DFT results

product complex for the gas-phase ligand-exchange reaction WO₂Cl₂ + GeH₄ → WH(O)₂Cl + GeH₃Cl, total electron spin 0 by PW6B95-D3(BJ)//ωB97X-D3(BJ) (remark: not checked against measurements) → enthalpy relative to the separated reactants at 298 K 38.2 kJ mol⁻¹
amorphous multicomponent oxide with In, Ga and Zn cations in a mole ratio of 1:3:2, O atom (bonded to 2 Ga and 1 Zn; 2.98 Å from the defect) at an O vacancy with one H 3.6 Å away (charge -1; as H on metal; the missing O was bonded to 1 Ga and 3 Zn; the metals nearest to the vacant site are Zn at 1.2 Å, Ga at 1.6 Å, Zn at 2.4 Å, Ga at 3.0 Å and Ga at 3.5 Å) by r2SCAN (remark: not checked against measurements; a learned potential made the glass; metals trap two of the electrons, and in HSE06 such forms are almost never as stable as charge +1; without the cell's charged background, about 0.2 eV higher per unit of positive charge; with the core hole its sign may differ) → O 1s binding energy shift in the initial-state approximation, relative to the O mean in the pristine film -0.54 eV, initial-state O 1s core-level binding energy shift relative to the same atom in the defect-free structure 0.07 eV